Relaxed structures from a DFT study of the aqueous cleavage of the Si-O bond of Si(OH)3-OSiH3 (a cluster model of SiO2) by H3PO4 with H3O⁺; 3 further explicit waters, its parts already together

They can include metastable forms and fragments. Learned potentials proposed many of the starting structures.

The products' complex (18 H, 12 O, 1 P and 2 Si atoms, charge +1, singlet), relaxed in B3LYP-D4 in a continuum of water:
33
pbc="F F F"
O -1.474 1.228 2.819
Si -1.457 0.493 1.358
O -2.63 0.99 0.355
O -1.532 -1.102 1.532
O -0.795 -0.559 -2.527
Si -1.572 0.837 -2.977
O 2.089 1.943 1.742
P 1.548 0.883 0.792
O 2.121 1.188 -0.605
O -0.005 0.977 0.707
O 1.942 -0.522 1.295
O 1.9 -0.723 -2.264
O 1.51 -2.493 -0.238
O 0.746 2.584 3.697
O -1.146 -2.488 -0.683
H -2.247 1.149 3.399
H -2.701 1.924 0.104
H -1.46 -1.684 0.722
H -3.016 0.593 -2.774
H -1.118 1.992 -2.167
H -1.31 1.132 -4.409
H 1.517 2.224 2.627
H 2.067 0.44 -1.319
H 1.946 -1.522 -1.683
H 2.557 -0.833 -2.969
H 1.754 -1.352 0.697
H 0.193 -0.585 -2.547
H 1.918 -3.338 0.007
H 0.538 -2.659 -0.365
H -0.117 2.13 3.536
H 1.102 2.202 4.516
H -1.714 -3.225 -0.955
H -1.155 -1.824 -1.421
